Calculated properties

| Compound | Space group | System | lab value | Theory | Remark | Result |
|---|---|---|---|---|---|---|
| Al2GaInLa | #63 | - | - | BEEF-vdW | - | volume 22.8 Å³ per atom |
| IrRh3 | #221 | - | - | DFT-LDA | - | lowest optical phonon at the zone centre (negative if imaginary) 172.0 cm⁻¹ |
| RuMn3 | #221 | - | - | LAK | doubtful: a missing or small moment may come from starting with too little spin, or none | volume 11.7 Å³ per atom |
| AlCoSi | #11 | P = 6 GPa | - | MS-B86bl | - | computed band gap 0.00 eV |
| Ga2PtMg6 | #189 | - | - | PET-OMat-S (machine-learned potential) | - | volume 19.5 Å³ per atom |
| Ca2SiSe4 | #40 | - | - | r²SCAN | - | mean electronic relative permittivity 5.429; long-wavelength refractive index (mean over directions) 2.330 |
| Li2Te | #129 | - | Li2Te (Fm-3m): formation enthalpy = -85 kcal/mol (298 K) | SCAN | doubtful: it includes the strain energy of another functional's geometry | formation energy -1.09 eV per atom |
| BiIn4CaSb | #8 | - | - | BLYP | - | density of states within about 0.4 eV of the Fermi level 0.486 states/eV per atom |
| PbMgF6 | #148 | - | - | r²SCAN | - | static dielectric constant 5.9 |
| AuMoHf2 | #123 | - | - | HSE12s | - | volume 18.9 Å³ per atom |
| SnZr2N | #160 | with the lattice vectors of Ti2SnN | - | r²SCAN | - | resistivity times mean free path, ρλ (in the basal plane) 9.968 10⁻¹⁶ Ω m² |
| BiAl5As2Se3 | #25 | - | - | HSE | - | energy of mixing from Al5As3Se3 and Al5Bi3Se3 in the Pmm2 structure 19.03 meV/atom |
| Nb2TiBaO8 | #164 | +3% [11-20] uniaxial strain, lateral dimensions fixed | - | r²SCAN | - | energy relative to the unstrained cell 6.525 meV/atom; uniaxial stress, positive in tension 4.098 GPa |
| TiHgCu2Te4 | #121 | - | - | r²SCAN | - | formation energy -0.31 eV per atom |
| MnNi4 | I4/m | - | - | PBEsol+DMFT | - | largest lasting moment of a d shell in the paramagnet 3.337 μB; largest instantaneous moment of a d shell 3.540 μB |
| Hf4SnPbAs6 | I-42m | +0.8% biaxial strain in the (100) plane | - | SevenNet-l3i5 (machine-learned potential) | - | volume 20.5 Å³ per atom |